First-principles data

Task: estimate the BEEF-vdW result for a neutral Zr-site vacancy (site 2 of 3) in ZrTaC₂ (space group P3m1, trigonal) (36-atom supercell, elemental reference states) (remark: doubtful: it includes the strain energy of another functional's geometry).
Answer: E_f 7.26 eV

Q: What does PET-OMAD-S (machine-learned potential) give for a neutral Al self-interstitial in BaAuAl₆ (space group P4/mmm, tetragonal) (32-atom supercell, elemental reference states)?
A: The E_f is 0.96 eV.

Task: estimate the vdW-DF2 result for a neutral Pt-on-Ru antisite (6-fold site) in La₈Ru₃Pt₂ (space group P1̄, triclinic) (26-atom supercell, elemental reference states) (remark: doubtful: it includes the strain energy of another functional's geometry).
Answer: E_f -1.54 eV

Q: What does rev-vdW-DF2 give for a neutral Sc-on-La antisite in LaScZn₄ (space group F4̄3m, cubic) (24-atom supercell, elemental reference states) (remark: doubtful: it includes the strain energy of another functional's geometry)?
A: The E_f is -0.18 eV.

Task: estimate the PBEsol result for a neutral O-site vacancy in Cu₆SnO₈ (space group Fm3̄m, cubic) (30-atom supercell, elemental reference states).
Answer: E_f 2.26 eV

Task: estimate the BLYP result for a neutral C-on-N antisite in HgZnC₄N₄S₄ (space group P1, triclinic) (28-atom supercell, elemental reference states) (remark: doubtful: it includes the strain energy of another functional's geometry).
Answer: E_f 2.72 eV

Task: estimate the HSE06 result for a neutral In vacancy in InBi3Te4 (space group I4/mmm) (40-atom cell, from the pure elements) (remark: doubtful: it includes the strain energy of another functional's geometry).
Answer: E_f 0.19 eV

Q: What does OFR2 give for a neutral Zn-site vacancy (next to 3 Zn) in Y₂PtZn₃ (space group Pmm2, orthorhombic) (24-atom supercell, elemental reference states) (remark: doubtful: it includes the strain energy of another functional's geometry)?
A: The E_f is 1.53 eV.

Task: estimate the r²SCAN result for a neutral Zr-site vacancy (site 2 of 4) in Hf₃Zr₄CN₆ (space group P1, triclinic) (28-atom supercell, elemental reference states).
Answer: E_f 3.68 eV

Q: What does mBEEF give for a neutral Si self-interstitial in Y₈Si₃PTe₄ (space group R3̄m, rhombohedral) (32-atom supercell, elemental reference states) (remark: doubtful: it includes the strain energy of another functional's geometry)?
A: The E_f is 2.67 eV.

Q: What does HSE06 give for neutral H at an interstitial site in Ba₄SeTe₃ (space group Cmmm, orthorhombic) (32-atom supercell, elemental reference states) (remark: doubtful: it includes the strain energy of another functional's geometry)?
A: The E_f is 2.03 eV.

Task: estimate the PET-OMAD-S (machine-learned potential) result for a neutral P-on-Ga antisite (site 2 of 3) in InGa₃PAs₃ (space group R3m, rhombohedral) (32-atom supercell, elemental reference states).
Answer: E_f 2.04 eV

Q: What does rVV10 give for a neutral S-site vacancy (next to 1 Pt and 2 Sn) in TiSn₂PtS₈ (space group P2/m, monoclinic) (24-atom supercell, elemental reference states)?
A: The E_f is 1.58 eV.

Q: What does HSE06 give for a neutral Y-site vacancy in Y₂SiS (space group I4₁/amd, tetragonal) (32-atom supercell, elemental reference states) (remark: doubtful: it includes the strain energy of another functional's geometry)?
A: The E_f is 5.64 eV.

Task: estimate the TM result for a neutral Se-site vacancy in Ta₄CuTe₄Se₄ (space group F4̄3m, cubic) (52-atom supercell, elemental reference states) (remark: doubtful: it includes the strain energy of another functional's geometry).
Answer: E_f 3.98 eV

Q: What does MACE-MPA-0 (machine-learned potential) give for a neutral O-site vacancy (next to 6 Ba) in Ba₄RhO₆ (space group I4/mmm, tetragonal) (33-atom supercell, elemental reference states)?
A: The E_f is 3.91 eV.

Q: What does HSE06 give for a neutral Pt-on-Rh antisite in YScRhPt (space group P4mm, tetragonal) (32-atom supercell, elemental reference states) (remark: doubtful: it includes the strain energy of another functional's geometry)?
A: The E_f is -0.37 eV.

Q: What does PET-OMAD-S (machine-learned potential) give for a neutral Ga-on-Ba antisite in Ba₂Pt₄Ga₃Sb (space group C222, orthorhombic) (30-atom supercell, elemental reference states)?
A: The E_f is 2.90 eV.

Task: estimate the MS-B86bl result for a neutral Se-site vacancy in Y₈CSe₃S₄ (space group R3̄m, rhombohedral) (32-atom supercell, elemental reference states) (remark: doubtful: it includes the strain energy of another functional's geometry).
Answer: E_f 3.64 eV

Task: estimate the vdW-DF3-opt1 result for a neutral Ge-site vacancy (site 3 of 4) in CaGe₂ (space group P3̄m1, trigonal) (36-atom supercell, Ge-rich conditions) (remark: doubtful: it includes the strain energy of another functional's geometry).
Answer: E_f 2.20 eV

Q: What does LDA give for a neutral Ga-site vacancy (site 2 of 3) in InGa₆P₇ (space group P1, triclinic) (28-atom supercell, elemental reference states) (remark: doubtful: it includes the strain energy of another functional's geometry)?
A: The E_f is 4.51 eV.

Q: What does PBEsol give for a neutral Ni-on-I antisite in LiNi₂IO₆ (space group R3, rhombohedral) (40-atom supercell, elemental reference states) (remark: doubtful)?
A: The E_f is -0.89 eV.

Task: estimate the r²SCAN result for neutral H at an interstitial site in LuCo₃B₂ (space group P6/mmm, hexagonal) (36-atom supercell, elemental reference states).
Answer: E_f 0.12 eV

Task: estimate the PET-OMAD-S (machine-learned potential) result for a neutral Hf-on-Zr antisite in Hf₂ZrS₄Te₂ (space group P3m1, trigonal) (36-atom supercell, elemental reference states) (remark: doubtful: it includes the strain energy of another functional's geometry).
Answer: E_f 0.08 eV

Q: What does PET-OMat-S (machine-learned potential) give for a neutral Fe-on-Ga antisite in Sc₃FeGa₃Sn₂ (space group P6̄2m, hexagonal) (27-atom supercell, elemental reference states)?
A: The E_f is 0.76 eV.

Task: estimate the SCAN+rVV10 result for a neutral Ga-site vacancy in GaS (space group Pnnm, orthorhombic) (64-atom supercell, S-rich conditions) (remark: doubtful: it includes the strain energy of another functional's geometry).
Answer: E_f 1.89 eV

Task: estimate the PET-OMAD-S (machine-learned potential) result for neutral N at an interstitial site in LaRh₂PtB (space group P4/mmm, tetragonal) (30-atom supercell, elemental reference states).
Answer: E_f 0.38 eV

Q: What does r²SCAN give for a neutral Sc-site vacancy in ScPdIn₅ (space group P4/mmm, tetragonal) (28-atom supercell, elemental reference states) (remark: doubtful)?
A: The E_f is 1.12 eV.

Q: What does HSE06 give for a neutral I-on-Sc antisite (6-fold site) in Sc₇NiI₁₂ (space group R3̄, rhombohedral) (40-atom supercell, elemental reference states) (remark: doubtful: it includes the strain energy of another functional's geometry)?
A: The E_f is 2.21 eV.

Q: What does PET-OMAD-S (machine-learned potential) give for a neutral Te-on-Hf antisite in HfZrCTe (space group P63mc) (32-atom cell, from the pure elements)?
A: The E_f is 5.52 eV.

Task: estimate the HSE06 result for a neutral Ir-site vacancy in IrCu₂Al₄ (space group Cmmm, orthorhombic) (28-atom supercell, elemental reference states) (remark: doubtful: it includes the strain energy of another functional's geometry).
Answer: E_f 3.67 eV

Task: estimate the HSE06 result for a neutral Pt-site vacancy in TiPtNiZn (space group I4̄m2, tetragonal) (32-atom supercell, elemental reference states) (remark: doubtful: it includes the strain energy of another functional's geometry).
Answer: E_f 3.67 eV